At the hybrid DFT (HSE06) level, gallium on the aluminum site near the interface of a-Al$_{2}$O$_{3}$ on a-In$_{3}$GaZn$_{2}$O$_{8}$ (2.3 Å into the amorphous Al2O3 from interface 2, at a site bonded to 4 O) (remark: one site in one model; shallow levels aren't counted) shows a stable charge across the gap of amorphous In3GaZn2O8 of 0.00 e. According to DFT (r2SCAN), hafnium on the indium site near the interface of a-HfO$_{2}$ on a-In$_{3}$GaZn$_{2}$O$_{8}$ (3.1 Å into the amorphous In3GaZn2O8 from interface 1, at a site bonded to 5 O) (remark: one site in one model; shallow levels aren't counted) has a stable charge across the gap of amorphous In3GaZn2O8 of 1 e.